[r²SCAN on HSE06 geometries] C in Fd-3m, Au(C) defect, charge +2, spin 1/2, about C3v symmetry, nucleus: Au with 7 C at 1.89 to 2.54 Å, part of the defect, 1.89 Å from the atom with the most spin (remark: transition-metal guests' couplings missed their lab check; the orbital term is left out, and may be large): isotropic hyperfine parameter a for ¹⁹⁷Au = -48.9 MHz, ¹⁹⁷Au anisotropic hyperfine coupling b (A∥ = a + 2b) = 37.0 MHz
[r²SCAN on HSE06 geometries] α-Al2O3 in R-3c, Au(Al) defect, charge -1, spin 1/2, about C1 symmetry, nucleus: Au with 6 O at 2.05 to 2.42 Å, part of the defect and with the most spin (remark: transition-metal guests' couplings missed their lab check; the orbital term is left out, and may be large): isotropic hyperfine parameter a for ¹⁹⁷Au = -144 MHz, ¹⁹⁷Au anisotropic hyperfine coupling b (A∥ = a + 2b) = -25.3 MHz